Simulation summary

## CaNi4SbAs2 (P4/mmm, #123)
r²SCAN results
calculated bandgap: 0.00 eV

## BaNiRh2 (R-3m, #166)
HSE results
calculated bandgap: 0.00 eV

## CeOSe (P4/nmm, #129)
HSE results
calculated bandgap: 0.57 eV

## RaGa2SiS6 (P1, #1)
HSE results
calculated bandgap: 3.99 eV

## NiScPa2S5 (Cmc2_1, #36)
HSE results
calculated bandgap: 0.00 eV

## PbCH5SBr3 (Pm, #6)
HSE results
calculated bandgap: 2.46 eV

## NaHf2N3 (Cmcm, #63)
HSE results
calculated bandgap: 1.62 eV

## CuAsCl (R-3m, #166)
HSE results
calculated bandgap: 0.83 eV